Compound & Symmetry & Theory & Permittivity at 633 nm (ε1) & Permittivity at 633 nm (ε2) \\
\hline
Sc4Rh2Cu & R-3m & r2SCAN & -4.5 & 13 \\
Mg$_8$Ag$_2$Ga & Immm & r2SCAN & -22 & 32 \\
La$_6$Sn$_2$ON & Fm$\bar{3}$m & r²SCAN+rVV10 & 1.9 & 14 \\
Sc$_4$Pt$_3$ & R$\bar{3}$m & r2SCAN & -5.9 & 14 \\